DFT results

According to PET-MAD-S 1.6 (machine-learned potential), Cs2MgSnS4 (I-42m) has a mean atomic volume of 30 A^3/atom.
At the r2SCAN level, CoFe (Cmme) (+3.38% [010]/[100] shear strain) shows a computed band gap Eg of 0.0 eV. Experiment gives unstrained CoFe (phase not stated) a band gap of 0 eV (metallic, no gap).
According to HSE06, Y2NOCl (P3m1) (remark: doubtful: it includes the strain energy of another functional's geometry) has an E_form of -2.7 eV per atom.
At the PET-OMat-S (machine-learned potential) level, Ge2Te5 (C2/m) shows an E_form of 0.0 eV per atom.